Calculated properties

We ran PET-MAD-S 1.6 (machine-learned potential) on Cu4Au4Ge in I4/mmm, tetragonal and found that its Voigt–Reuss–Hill shear modulus is 20.10 GPa, its Hill-averaged Young's modulus is 57.22 GPa, its elastic stiffness c11 is 143.1 GPa, its elastic stiffness c12 is 107.9 GPa, its elastic stiffness c13 is 121.0 GPa and its elastic stiffness c33 is 138.6 GPa. When O-site N (NO) (site 2 of 2) in CuAsO4 in C2/c, monoclinic (doped with 12.5% nitrogen) is calculated with TASK, the total spin magnetic moment of the cell is 0.998 μB and the largest atomic spin magnetic moment is 0.793 μB. When Fe substituting for Sn (next to 6 Te) in ZrSnS2Te2 in P3m1 (1 in 8) is calculated with DFT-r2SCAN, the density of electronic states g(E) within roughly 0.4 eV on either side of the Fermi level is 0.344 states/eV per atom, the spin polarisation in the vicinity of the Fermi level is -5.52 %, the total spin magnetic moment of the cell is 3.071 μB and the largest atomic spin magnetic moment is 3.077 μB. When PdRhY2 (110) in Fm-3m, cubic (9.7 Å slab) is calculated with mBEEF, the vacuum work function is 3.4 eV. We ran WC on the (10-11) surface of SrRu2O6 in P63/mcm (4.1 Å film) and found that its electron affinity is 5.2 eV. When a neutral Ga vacancy defect (VGa) (next to 1 Ga, 2 S and 1 Se) in a sheet of Ga4TeSeS2 (32-atom simulation cell, with respect to the elemental phases) is calculated with DFT-r2SCAN (remark: doubtful: it includes the strain energy of another functional's geometry), the E_form is 3.0 eV. When the (100) surface of Fe3Pt4Ni2 in C2/m (7.8 Å film) is calculated with DFT-r2SCAN (remark: doubtful), the spin polarisation in the vicinity of the Fermi level is -47.34 %. We ran DFT-PBEsol on Cd2BaCs2Se4 in C2/m, monoclinic and found that its Debye temperature ΘD from the average sound velocity is 155.8 K.